DFT results

We ran rev-vdW-DF2 on the reaction Rh(EtCp)(chd)* → Rh(cyclo[C(CHCH3)CHCHCHCH])(chd)* + H* on Rh(211) precovered with 1.1 (EtCp) per nm² (1.78 nm² cell, chd: 1,3-cyclohexadiene) (remark: this method missed its lab check on clean surfaces' barriers; an adsorbate's ring lies on the surface, and has nearly left its metal; DFT didn't follow the whole path) and found that its activation energy (E_a) relative to the adsorbed reactant state is 0.67 eV.